{"formula": "VSe", "sg": "P6₃/mmc", "case": "under uniaxial strain of -1% in the [0001] direction", "xc": "r²SCAN", "remark": "not the ground state", "unit-cell parameter a [Å]": 3.799, "c lattice constant [Å]": 6.137, "crystal density [g/cc]": 5.626, "mean nearest-neighbor separation [Å]": 2.677, "minimum distance from Se to its nearest neighbors [Å]": 2.677, "largest Se–ligand distance in the first coordination shell [Å]": 2.677, "expt.": "unstrained VSe (hexagonal, P63/mmc): a = 3.587, c = 5.989 Å"}
{"formula": "orthorhombic YLaO₃", "sg": "Pnma", "case": "at p = 9 GPa", "xc": "rev-vdW-DF2", "theoretical minimum direct energy gap [eV]": 4.497}